rhombohedral Mo2Hf2C3 (R3m), neutral hafnium on the molybdenum site (3-fold site), 28-atom supercell | DFT (PBE) | average outward movement of the atoms coordinating the defect site 0.062 Å | maximum host-atom displacement 0.094 Å